Al1 N1 O1 Zn1 [No. 26]
functional: DFT (r2SCAN)
formation energy: -1.70 eV per atom

F4 O4 Sn3 [No. 13]
functional: DD-RSH-CAM with spin-orbit coupling
theoretical bandgap: 6.33 eV